DFT-HSE06 predicts that V_C near SiO₂/4H-SiC on the polar (0001) and (000-1) faces (in 4H-SiC, 1.3 Å from Si-face SiO₂/4H-SiC(0001) interface 1, site coordinated by 4 Si) (remark: one site in one model) has a net spin magnetic moment in charge state -2 of 0.00 Bohr magnetons and a shortest Si-Si distance across the vacancy in charge state -2 of 2.40 Å. DFT-HSE06 gives the H interstitial at the a-SiO₂/a-InGaZnO₄ interface, structural model 2 (3.1 Å deep in the amorphous InGaZnO₄ measured from interface #1, number of bonds: 1 to O for charge +1 e, 1 to Zn for charge -1 e) (remark: one site in one model; its depth differs with its charge) a net spin magnetic moment in charge state -1 of 0.00 Bohr magnetons, a distance from the H atom to its nearest bonded neighbor, Zn, in the -1 charge state of 1.56 Å and an IAO atomic charge of H for the defect in charge state -1 of -0.40 e. DFT-HSE06 gives an O vacancy with added S near the interface of amorphous Al2O3 on amorphous InGaZnO4 (1.5 Å into the amorphous InGaZnO4 from interface 1) (remark: one site in one model) a net spin magnetic moment in charge state +1 of 1 Bohr magnetons, a distance from the S atom to its nearest bonded neighbor, Ga, in the +1 charge state of 2.255 Å, an IAO atomic charge of S for the defect in charge state +1 of -0.17 e and a Hirshfeld spin on the main spin-bearing atom, O, q = +1 of 0.44 Bohr magnetons. DFT-HSE06 predicts that oxygen vacancy near the a-HfO₂/a-InGa₃Zn₂O₈ interface (a-HfO₂ side, 0.9 Å from interface 2, local coordination 2 Hf + 1 Zn) (remark: one site in one model) has a net spin magnetic moment in charge state +2 of 0.00 Bohr magnetons and a minimum Zn-Hf distance across the vacancy (q = +2) of 3.43 Å. DFT-HSE06 predicts that a Si dangling bond (backed by three O) near the interface of nitrided SiO2 on Si(110) (6.1 Å into the amorphous SiO2 from interface 1) (remark: one site in one model) has a net spin magnetic moment in charge state 0 of 1 Bohr magnetons, a distance from the Si atom to its nearest bonded neighbor, O, in the 0 charge state of 1.62 Å, an IAO atomic charge of Si for the defect in charge state 0 of 1.38 e and a Hirshfeld spin on the main spin-bearing atom, Si, q = 0 of 0.68 Bohr magnetons. DFT-HSE06 predicts that an As dangling bond (backed by two Ga and one In) with added H near the interface of Al2O3 on In0.5Ga0.5As(110) (0.6 Å into the In0.5Ga0.5As from interface 1, the upper (110) face of In0.5Ga0.5As against Al2O3) (remark: one site in one model) has a net spin magnetic moment in charge state 0 of 0.00 Bohr magnetons. DFT-HSE06 gives a Ge dangling bond (backed by two Ge and one O) with P in place of the Ge near the interface of Al2O3 on Ge(001) (d = 0.8 Å into Ge, interface 1: upper Ge(001)/Al₂O₃) (remark: one site in one model) a net spin magnetic moment in charge state -1 of 1 Bohr magnetons, a distance from the P atom to its nearest bonded neighbor, Ge, in the -1 charge state of 2.329 Å, an IAO atomic charge of P for the defect in charge state -1 of -0.03 e and a Hirshfeld spin on the main spin-bearing atom, P, q = -1 of 0.60 Bohr magnetons. DFT-HSE06 gives H interstitial near Si₃N₄ on both polar faces of GaN (in amorphous Si₃N₄, 1.8 Å from interface 2 with N-face GaN(0001̄), bonded to 1 N in charge state +1 and to 1 Si in charge state -1) (remark: one site in one model; the H stays a proton, with its electrons on the stack's own atoms) a net spin magnetic moment in charge state 0 of 1 Bohr magnetons, a distance from the H atom to its nearest bonded neighbor, N, in the 0 charge state of 1.014 Å, an IAO atomic charge of H for the defect in charge state 0 of 0.30 e and a Hirshfeld spin on the main spin-bearing atom, Si, q = 0 of 0.43 Bohr magnetons. RPBE-D3(0) on r2SCAN+rVV10 geometries gives a single P atom on freestanding pristine 1L h-BN (atom at the site where it lands) a total spin moment Ms of 3 Bohr magnetons. DFT-HSE06 predicts that S-site Ru in free-standing 2H-MoS₂ single layer (remark: such sites, shapes and spins missed their lab check) has a net magnetic moment from spin at q = -1 of 1 Bohr magnetons, a distance from Ru to the nearest Mo atom, charge state q = -1 of 2.57 Å and a Ru Bader charge, charge state -1 of -0.01 e. DFT-HSE06 predicts that an adatom of H on free-standing monolayer h-BN (remark: such sites, shapes and spins missed their lab check) has a net magnetic moment from spin at q = -1 of 0.0 Bohr magnetons, a distance from H to the nearest B atom, charge state q = -1 of 1.24 Å and a H Bader charge, charge state -1 of -0.66 e. DFT-HSE06 predicts that interstitial H near the interface of SiO2 on the polar faces of GaN (0.1 Å into the amorphous SiO2 from interface 2, the N face, (000-1), of GaN against SiO2, bonded to 1 N at charge +1, bonded to 1 Si at charge -1) (remark: one site in one model) has a net spin magnetic moment in charge state -1 of 0.00 Bohr magnetons, a distance from the H atom to its nearest bonded neighbor, Si, in the -1 charge state of 1.436 Å and an IAO atomic charge of H for the defect in charge state -1 of -0.20 e. DFT-HSE06 gives oxygen vacancy near the a-HfO₂/a-InGaZn₄O₇ interface (a-InGaZn₄O₇ side, 5.1 Å from interface 2, local coordination 2 Ga + 2 Zn) (remark: one site in one model) a net spin magnetic moment in charge state 0 of 0.00 Bohr magnetons and a minimum Ga-Zn distance across the vacancy (q = 0) of 2.70 Å. DFT-HSE06 gives a regular Si-Si bond with added O near the interface of Si4O5N2 on Si(001) (1.0 Å into the Si from interface 1) (remark: one site in one model) a net spin magnetic moment in charge state 0 of 0.00 Bohr magnetons, a distance from the O atom to its nearest bonded neighbor, Si, in the 0 charge state of 1.629 Å and an IAO atomic charge of O for the defect in charge state 0 of -0.90 e. DFT-HSE06 predicts that a silicon dangling bond with three silicon back bonds near the interface of HfO₂ on SiO₂/Si(001) (in the silicon layer, 0.7 Å away from interface 4 with SiO₂, bottom (001) face) (remark: one site in one model) has a net spin magnetic moment in charge state 0 of 1 Bohr magnetons, a nearest-neighbour distance of the Si atom (Si–Si), q = 0 of 2.327 Å, an IAO atomic charge of Si for the defect in charge state 0 of -0.05 e and a Hirshfeld spin on the main spin-bearing atom, Si, q = 0 of 0.55 Bohr magnetons. DFT-HSE06 gives V_O with added H near the a-HfO₂/a-In₂O₃ interface (at a depth of 5.4 Å in amorphous HfO₂ from interface 1) (remark: one site in one model) a net spin magnetic moment in charge state +1 of 0.00 Bohr magnetons, a distance from the H atom to its nearest bonded neighbor, Hf, in the +1 charge state of 2.02 Å and an IAO atomic charge of H for the defect in charge state +1 of -0.34 e. DFT-HSE06 gives O_Se–V_Se complex with both defects in the same Se plane of free-standing monolayer 2H-MoSe₂ (remark: may be a broken-symmetry spin state; such sites, shapes and spins missed their lab check) a net magnetic moment from spin at q = -1 of 1 Bohr magnetons. DFT-r2SCAN predicts that an interstitial Na atom in Si-rich hydrogenated amorphous silicon nitride (a-SiN:H) containing 13 at.% H (q = +1, cell-to-cell mean) (remark: the glass is a bond-switching model) has a net spin moment at the initial site of the migration path of 0 Bohr magnetons, a d_min(Na–X), X = any atom, migration initial state of 2.22 Å and a network deformation energy of the glass in the initial configuration of the diffusion hop of 0.32 eV. DFT-HSE06 gives a Si dangling bond (backed by two Si and one Ge) with added H near the interface of HfO2/SiO2 on Si0.75Ge0.25(001) strained to Si (0.5 Å into the Si0.75Ge0.25 from interface 1, the upper (001) face of Si0.75Ge0.25 against SiO2) (remark: one site in one model) a net spin magnetic moment in charge state 0 of 0.00 Bohr magnetons. DFT-HSE06 gives a Si dangling bond (backed by two O and one Si) with added F near the interface of SiO2 on Si0.75Ge0.25(110) strained to Si (at a depth of 1.4 Å in amorphous SiO₂ from interface 1) (remark: one site in one model) a net spin magnetic moment in charge state 0 of 0.00 Bohr magnetons, a distance from the F atom to its nearest bonded neighbor, Si, in the 0 charge state of 1.589 Å and an IAO atomic charge of F for the defect in charge state 0 of -0.54 e. DFT-HSE06 gives oxygen vacancy near the a-HfO₂/a-In₃GaZn₂O₈ interface (layer: amorphous In₃GaZn₂O₈, distance from interface 2: 6.6 Å, bonded atoms: 1 Ga + 1 In + 1 Zn) (remark: one site in one model; the defect moves or rebonds away from this site) a net spin magnetic moment in charge state +1 of 1 Bohr magnetons, a minimum Ga-Zn distance across the vacancy (q = +1) of 2.91 Å and a Hirshfeld spin on the main spin-bearing atom, Ga, q = +1 of 0.31 Bohr magnetons. DFT-HSE06 predicts that Zn on Sn's site in free-standing monolayer SnSe (puckered) (remark: such sites, shapes and spins missed their lab check) has a net magnetic moment from spin at q = +2 of 0.0 Bohr magnetons, a distance from Zn to the nearest Se atom, charge state q = +2 of 2.49 Å, a Zn Bader charge, charge state +2 of 0.84 e, a net magnetic moment from spin at q = 0 of 0.0 Bohr magnetons, a distance from Zn to the nearest Se atom, charge state q = 0 of 2.38 Å and a Zn Bader charge, charge state 0 of 0.80 e. DFT-HSE06 predicts that interstitial H near the interface of Si3N4 on Si(001) (0.2 Å into the Si from interface 2, bonded to 1 N at charge +1, bonded to 1 Si at charge -1) (remark: one site in one model) has a net spin magnetic moment in charge state -1 of 0.00 Bohr magnetons, a distance from the H atom to its nearest bonded neighbor, Si, in the -1 charge state of 1.46 Å and an IAO atomic charge of H for the defect in charge state -1 of -0.15 e. DFT-HSE06 predicts that substitutional vanadium at the W site with an adjacent H adatom in free-standing monolayer 2H-WS₂ (remark: the same atoms are lower as another defect; such sites, shapes and spins missed their lab check) has a net magnetic moment from spin at q = +1 of 1 Bohr magnetons, a distance from V to the nearest S atom, charge state q = +1 of 2.31 Å, a V Bader charge, charge state +1 of 1.43 e, a distance from H to the nearest S atom, charge state q = +1 of 1.35 Å, a H height above the top atomic layer in charge state +1 of 1.20 Å and a H Bader charge, charge state +1 of 0.09 e.